Simulation summary

[r²SCAN] Ni4SiTb (130) (Cmmm), NSP calculation: work function = 4.3 eV
[band alignment (HSE06, as a correction to r²SCAN+rVV10)] O19Sr4Ta6 (100) (I23) (remark: about 0.6 eV less on a face of like energy): limiting barrier from rutile TiO2 by HSE06 = -0.32 eV, barrier for holes from rutile TiO2 by HSE06 = -0.32 eV
[r²SCAN] B1 OZn: energy of formation = -1.5 eV per atom [measured: OZn (zincite, P63mc): formation enthalpy = -348.3 kJ/mol (298 K)]
[r²SCAN+rVV10] As24RuSb7Te48 (Cm): net moment = 0.0 μB per atom
[r²SCAN] BeMgSe2 (I-42d): density = 3.72 g/cm³, energy above competing phases = 44 meV/atom, cohesive energy = 3.80 eV/atom
[r²SCAN] OSc3Zn3 (111) (Fd-3m) (remark: on the ScZn side of (111), next to Sc and Zn): energy of H2's fragments side by side in r2SCAN = -1.97 eV
[r²SCAN+rVV10] Cu2GeS2Se (110) (Cc): surface energy = 0.6 J/m²
[r²SCAN] AgHoTe2 (P-421m): density = 7.44 g/cm³, energy above competing phases = 3 meV/atom [measured: AgHoTe2 (tetragonal, AgGdTe2 type): density = 7.6 g/cm³ (X-ray)]
[r²SCAN] Fe2GaNi5 (111) (Fmmm): work function = 4.5 eV
[r²SCAN] As3GeZr2 (P-4m2): density = 6.97 g/cm³, energy above competing phases = 29 meV/atom, cohesive energy = 4.87 eV/atom, states at Fermi level = 0.30 per eV per atom
[r²SCAN] Y7CoAl24O48 (C2) (remark: the magnetic order is undecided): largest atomic moment = 2.90 μB, magnetisation = 0.05 T, lead of parallel spins over the best other order = 0.0 meV per magnetic atom
[r²SCAN] CdTe (210) (remark: on (210), next to Cd and Te): barrier to splitting gaseous H2 in r2SCAN = 0.508 eV, barrier to splitting adsorbed H2 in r2SCAN = 0.57 eV, transition-state energy for splitting H2 in r2SCAN = 0.51 eV, energy of H2's fragments side by side in r2SCAN = 0.03 eV
[r²SCAN+rVV10] half-Heusler InLiSn (F-43m), NSP calculation: energy of formation = -0.3 eV per atom
[r²SCAN+rVV10] Pb4SnSe5 (R-3m): calculated band gap = 0.3 eV
[r²SCAN] Mo27N (I4/mmm), NSP calculation: energy of formation = 0.0 eV per atom
[r²SCANh] Ag2MgSiTe4 (I-4): calculated band gap = 1.9 eV